Simulation summary

We ran rVV10 on TiMoReS6 (Cm, monoclinic) and found that its electronic DOS in a window of about ±0.2 eV centered on the Fermi energy is 0.203 states/eV per atom, its isotropic shear modulus μ (Hill approximation) is 32.39 GPa, its VRH-averaged elastic modulus E is 81.17 GPa and its νH is 0.253.